{"compound": "bare α-Al2O3(0001)", "system": "reaction WF5* → WF4* + F* (further dissociation; following WF6 → WF5* + F*; the grafted W is bonded to three O of the surface), 1.37 nm² cell", "method": "r2SCAN+rVV10", "remark": "not checked against measurements; a lower path may exist; the starting surface has a lower form", "barrier height [eV]": 0.09, "barrier for the reverse reaction [eV]": 0.46, "overall reaction barrier, maximum energy rise from any state to a subsequent state [eV]": 0.09}
{"compound": "hydroxylated tetragonal SrTiO3(001) with SrO termination (OH bridging two Sr: 3.3 nm⁻², lattice OH: 3.3 nm⁻²)", "system": "etch step *Ti + *OH + HF(g) + NH3(g) → *Ti-F + H2O(g) + NH3(g) (HF turning OH into H2O, with NH3 as the proton's relay, with its F going to Ti), 1.21 nm^2 surface supercell", "method": "r2SCAN+rVV10", "remark": "not checked against measurements; a higher saddle may lie on the way; the saddle covers only a later part of the step; the surface is metastable, as it has a lower form", "activation energy from the initial state [eV]": 1.19, "ΔE_TS (relative to the separated reactants) [eV]": -1.20}
{"compound": "clean TiO2(110) (rutile)", "system": "ligand transfer O* + SiF4 → O-SiF3* + F*, which hands F to a top Ti atom (originally bonded to 5 O), 1.15 nm^2 surface supercell", "method": "r2SCAN+rVV10", "remark": "not checked against measurements; sensitive to the slab's thickness", "forward activation barrier starting from the adsorbed reactant [eV]": 0.38, "ΔE_TS (relative to the separated reactants) [eV]": -0.33, "reverse activation barrier, E_a,rev [eV]": 1.29, "overall activation energy, taken as the largest climb from any state to a later one [eV]": 0.38}
{"compound": "bare (10-10)-oriented AlN substrate", "system": "etch step CF3I(g) → CF2 (on 1 Al) + F (on 1 Al) + I (on 1 Al), where the CF2 is held only through its F, with no bond from its C to the surface (CF3I breaking its C-I bond), supercell cross-section 0.93 nm²", "method": "rev-vdW-DF2//r2SCAN+rVV10", "remark": "not checked against measurements", "E(TS) − E(adsorbed reactants) [eV]": 0.94, "ΔE_TS vs. isolated reactants [eV]": -0.17}
{"compound": "non-crystalline La2Hf2O7", "system": "reaction Hf-O + H2 → Hf-H + H-O of one molecule with one Hf-O bond, one scissile bond (1.98 Å, chosen for a low TS), attacked Hf center bound to 6 O, leaving-group O to 1 Hf and 2 La at 106° and 128° to the scissile bond", "method": "r2SCAN+rVV10", "remark": "barely checked against measurements; a learned potential made the glass; other bonds change too; probably about 0.2 eV too low, to judge by coupled cluster on molecules; the search is unsure in glasses with a metal; the attacked bond doesn't fully break", "ΔE‡ relative to the molecule's lowest minimum beside the bond [eV]": 0.69}
{"compound": "H-covered Si(111)", "system": "reaction SnCl2(g) + H* → SnHCl2* (insertion in a surface bond) at a surface Si atom, 1.15 nm² cell", "method": "r2SCAN+rVV10", "remark": "not checked against measurements", "E(TS) − E(adsorbed reactants) [eV]": 1.43, "ΔE_TS (vs. separated reactants) [eV]": 0.96, "activation energy of the backward reaction [eV]": 1.43, "effective barrier (largest climb from any state to a later one along the reaction path) [eV]": 1.43}
{"compound": "α-cristobalite SiO2(101) with 4.9 single silanols per nm²", "system": "reaction O-In(NMe2)2* + NH3 → O-In(NH2)(NMe2)* + HNMe2 (co-reactant's ligand exchange; following O-H* + In(NMe2)3 → O-In(NMe2)2* + HNMe2; the grafted In is bonded to one O and one OH of the surface), 1.63 nm² cell", "method": "rev-vdW-DF2//r2SCAN+rVV10", "remark": "r2SCAN+rVV10 missed its lab check on barriers; a barrierless path may exist; a higher saddle may lie on the way; a lower path may exist; the saddle covers only a later part of the step; the starting surface has a lower form", "E(TS) − E(adsorbed reactants) [eV]": 0.30, "ΔE_TS (vs. separated reactants) [eV]": -0.46}
{"compound": "clean mixed-dimer 2×4 reconstruction of InP(001)", "system": "reaction Bi(CH3)3(g) → Bi(CH3)2* + CH3* (dissociative adsorption; Bi(CH3)2 goes to the In atom and CH3 to the P atom) at the two atoms of one dimer (bare In and bare P), slab area 2.77 nm² per cell", "method": "rev-vdW-DF2//r2SCAN+rVV10", "remark": "r2SCAN+rVV10 missed its lab check on barriers", "E(TS) − E(adsorbed reactants) [eV]": 1.93, "ΔE_TS (vs. separated reactants) [eV]": 1.40, "activation energy of the backward reaction [eV]": 2.65}
{"compound": "pristine β-Ga2O3(010)", "system": "etch step *Ga + *OH + HF(g) → *Ga-F + H2O(g) (HF turning OH into H2O; once the site has reacted with 1 HF), supercell cross-section 1.37 nm²", "method": "rev-vdW-DF2//r2SCAN+rVV10", "remark": "not checked against measurements; the surface is metastable, as it has a lower form", "E(TS) − E(adsorbed reactants) [eV]": 0.03, "ΔE_TS vs. isolated reactants [eV]": -0.28, "reverse barrier from the adsorbed products [eV]": 0.86}
{"compound": "H-covered InN(0001)", "system": "reaction Ga(C2H5)3(g) + H* → Ga(C2H5)2* + C2H6(g) (exchange with a surface group; the molecule's C atom bonds to the surface group's H atom, and the rest of the molecule stays on the surface) at a surface In atom, H on three top atoms in four, 1.30 nm² cell", "method": "r2SCAN+rVV10", "remark": "not checked against measurements", "surface reaction barrier from the adsorbed reactant, E_act [eV]": 1.13, "energy of the transition state above the separated reactants [eV]": -0.17, "reverse barrier from the adsorbed products [eV]": 1.89, "overall barrier height, largest energy difference between any state and a later, higher one, counting desorption [eV]": 1.13}
{"compound": "otherwise clean GaAs(001)-c(4×4)α", "system": "reaction C(CH3)3* → H* + CH2C(CH3)2(g) (β-hydride elimination; the group's β H atom goes to a surface Ga atom that is two bonds from its site) at the two atoms of one dimer (Ga-C(CH3)3 and bare As), the dimer is the middle one of its block, 1.28 nm² cell", "method": "HSE06-D3(BJ)//r2SCAN+rVV10", "remark": "not checked against measurements; its electronic state is in doubt", "barrier height [eV]": 1.86}
{"compound": "otherwise Cl-covered Si(001)-2×1", "system": "reaction F* + H* → HF(g) (recombinative desorption) at the two atoms of one dimer (Si-F and Ge-H), 2.36 nm² cell", "method": "HSE06-D3(BJ)//r2SCAN+rVV10 with a ωB97M-V cluster correction", "remark": "r2SCAN+rVV10 missed its lab check on barriers", "activation energy E_a [eV]": 2.59, "reverse barrier from the adsorbed products [eV]": 0.17, "largest energy rise from any state to any later state along the reaction coordinate, including product desorption [eV]": 2.84}
{"compound": "hydroxylated monoclinic HfO2(-111), with 2.3 terminal OH and 2.3 bridging OH per nm²", "system": "reaction Co(CO)3(NO) → Co(CO)2(NO)* + CO (neutral ligand's displacement), 1.31 nm² cell", "method": "r2SCAN+rVV10", "remark": "not checked against measurements; a higher saddle may lie on the way; a more strongly bound state lies off this path", "surface reaction barrier from the adsorbed reactant, E_act [eV]": 1.02, "overall barrier height, largest energy difference between any state and a later, higher one, counting desorption [eV]": 1.16}
{"compound": "clean Ge(001)-(2×1) apart from the reaction site", "system": "reaction Ga(CH3)2* → GaCH3* + CH3* (decomposition of an adsorbed fragment; the group's CH3 moves to a surface Ge atom that is three or more bonds from its site, and its Ga atom bonds to a surface Ge atom that is two bonds from its site) at the two atoms of one dimer (Ge-Ga(CH3)2 and Ge-CH3), periodic surface cell, 2.56 nm²", "method": "HSE06-D3(BJ)//r2SCAN+rVV10", "remark": "r2SCAN+rVV10 missed its lab check on barriers; may be too high, as neighbouring dimers tilt alike at a saddle", "barrier height [eV]": 0.57, "barrier for the reverse reaction [eV]": 0.75}
{"compound": "β-Si3N4(0001) with surface densities of 6.0 NH2/nm² and 6.0 NH/nm²", "system": "etch step (*N)2(*NH)SiF + HF(g) + H2O(g) → (*N)(*NH)SiF2 + *NH + H2O(g) (HF breaking the Si-N back bond (to *N), with H2O as the proton's relay), 1.50 nm^2 surface supercell", "method": "r2SCAN+rVV10", "remark": "this method missed its lab check on barriers; a barrierless path may exist; a higher saddle may lie on the way; the saddle covers only a later part of the step", "forward activation barrier starting from the adsorbed reactant [eV]": 1.30, "ΔE_TS (relative to the separated reactants) [eV]": -0.13}
{"compound": "bare TiN(100) facet", "system": "reaction SiH2(NEt2)2 → SiH2(NEt2)* + NEt2* (dissociative adsorption), periodic surface cell, 1.16 nm²", "method": "r2SCAN+rVV10", "remark": "this method missed its lab check on barriers; crowded by its periodic images; its electronic state is in doubt", "surface reaction barrier from the adsorbed reactant, E_act [eV]": 1.56, "energy of the transition state above the separated reactants [eV]": -1.18, "barrier for the reverse reaction [eV]": 0.35, "overall reaction barrier, maximum energy rise from any state to a subsequent state [eV]": 1.56}
{"compound": "bare wurtzite ZnO(10-10)", "system": "reaction AlMe2(OiPr) → AlMe(OiPr)* + Me* (dissociative adsorption), 1.34 nm² cell", "method": "rev-vdW-DF2//r2SCAN+rVV10", "remark": "r2SCAN+rVV10 missed its lab check on barriers", "surface reaction barrier from the adsorbed reactant, E_act [eV]": 0.16, "energy of the transition state above the separated reactants [eV]": -2.64, "barrier for the reverse reaction [eV]": 0.66}
{"compound": "non-crystalline Hf2Si2O5N2", "system": "reaction Hf-O + H2 → Hf-H + H-O of one molecule with one Hf-O bond, for a single Hf–O bond of 2.17 Å chosen as representative, the attacked Hf having 6 O and 1 N nearest neighbours and the leaving O having 1 Si and 2 Hf, at 98° and 121° to the bond", "method": "rev-vdW-DF2 on r2SCAN+rVV10 geometries", "remark": "barely checked against measurements; a learned potential made the glass; other bonds change too; probably about 0.2 eV too low, to judge by coupled cluster on molecules; the search is unsure in glasses with a metal; includes the molecule's move from another atom, where it may react more easily; the attacked bond doesn't fully break", "ΔE‡ relative to the molecule's lowest minimum beside the bond [eV]": 1.62}
{"compound": "diamond (111) face with all other surface sites capped by H atoms", "system": "reaction H(g) + NH2* → NH* + H2(g) (abstraction by a radical) at a surface C atom, adjacent C-H group, surface supercell of 0.88 nm²", "method": "HSE06-D3(BJ)//r2SCAN+rVV10 with a ωB97M-V cluster correction", "remark": "r2SCAN+rVV10 missed its lab check on barriers", "surface reaction barrier from the adsorbed reactant, E_act [eV]": 0.51, "energy of the transition state above the separated reactants [eV]": 0.56, "reverse barrier from the adsorbed products [eV]": 0.75, "overall barrier height, largest energy difference between any state and a later, higher one, counting desorption [eV]": 0.56}
{"compound": "zinc-blende ZnS(110) bearing a full H2S layer (one per top Zn) that is one-third dissociated to SH and H", "system": "reaction S-H* + TiCl4 → S-TiCl3* + HCl (first ligand exchange), periodic surface cell, 1.22 nm²", "method": "ωB97M-V//r2SCAN+rVV10", "remark": "r2SCAN+rVV10 missed its lab check on barriers; the reference surface relaxed to a lower form", "surface reaction barrier from the adsorbed reactant, E_act [eV]": 0.87, "energy of the transition state above the separated reactants [eV]": 0.17, "reverse barrier from the adsorbed products [eV]": 0.50, "overall barrier height, largest energy difference between any state and a later, higher one, counting desorption [eV]": 0.87}
{"compound": "Pd(111) surface, no adsorbates or surface termination groups", "system": "reaction H2 → H* + H* (dissociative adsorption), periodic surface cell, 1.05 nm²", "method": "r2SCAN+rVV10", "remark": "this method missed its lab check on barriers; r2SCAN+rVV10's magnetism here may be an artefact", "surface reaction barrier from the adsorbed reactant, E_act [eV]": 0.04, "energy of the transition state above the separated reactants [eV]": -0.32, "barrier for the reverse reaction [eV]": 0.89, "overall reaction barrier, maximum energy rise from any state to a subsequent state [eV]": 0.04}
{"compound": "(01-12) InF3", "system": "ligand transfer F* + AlCl(CH3)2 → CH3* + AlFCl(CH3), which hands CH3 to a top In atom (originally bonded to 6 F; already with 2 CH3 in place of as many F), 1.17 nm^2 surface supercell", "method": "r2SCAN+rVV10", "remark": "this method missed its lab check on barriers; a higher saddle may lie on the way; a lower path may exist; other bonds change too; the barrier may be largely the molecule's release from another site", "forward activation barrier starting from the adsorbed reactant [eV]": 2.14, "ΔE_TS (relative to the separated reactants) [eV]": -0.50, "reverse barrier from the adsorbed products [eV]": 2.30, "maximum energy climb along the path through desorption, from any state to a later one [eV]": 3.06}
{"compound": "otherwise H-terminated Ge(001)-(2×1)", "system": "reaction Cl* + H* → HCl(g) (recombinative desorption) at facing atoms of two dimer rows (Ge-Cl and Sn-H), periodic surface cell, 2.56 nm²", "method": "RPBE//r2SCAN+rVV10", "remark": "r2SCAN+rVV10 missed its lab check on barriers", "barrier height [eV]": 1.76, "reverse barrier from the adsorbed products [eV]": 0.12, "overall barrier height, largest energy difference between any state and a later, higher one, counting desorption [eV]": 1.76}
{"compound": "NiO (100) surface, no adsorbates", "system": "etch step CH2F2(g) → CH2F (on 1 Ni and 1 O) + F (on 1 Ni) (CH2F2 breaking its C-F bond), 1.38 nm^2 surface supercell", "method": "HSE06-D3(BJ)//r2SCAN+rVV10", "remark": "not checked against measurements; a lower path may exist; no Hubbard U", "forward activation barrier starting from the adsorbed reactant [eV]": 2.62, "ΔE_TS (relative to the separated reactants) [eV]": 2.31, "reverse activation barrier, E_a,rev [eV]": 2.49, "overall activation energy, taken as the largest climb from any state to a later one [eV]": 2.62}